Simulation summary

At the r2SCAN meta-GGA level, Fe2Si3 (P-3m1) shows a G of 118 GPa and an elastic modulus of 302 GPa.

According to r²SCAN+D4, MoSeS (P-3m1) has a G of 35 GPa and an elastic modulus of 86 GPa.

According to r²SCAN+rVV10, SrPtP2O8 (C2/m) has a G of 45 GPa and an elastic modulus of 115 GPa.

According to r2SCAN meta-GGA, W2V3O12 (Pbcn) has a G of 35 GPa and an elastic modulus of 94 GPa.

At the r2SCAN meta-GGA level, KN3O4 (P2_1/c) shows a G of 9 GPa and an elastic modulus of 23 GPa.

At the r2SCAN meta-GGA level, Cu63Cr (Fm-3m) shows a G of 59 GPa and an elastic modulus of 158 GPa.

According to r²SCAN+rVV10, NbTeSe (R3m) has a G of 26 GPa and an elastic modulus of 65 GPa.

At the r2SCAN meta-GGA level, InMgSm (P-62m) shows a G of 42 GPa and an elastic modulus of 100 GPa.